First-principles data

crystal, symmetry, functional, remark, energy of mixing from MgTl2ZnF6 and MgIn2ZnF6 in the Fm-3m structure [meV/atom]
F6InMgTlZn, #216, WC, doubtful: it includes the strain energy of another functional's geometry, -0.139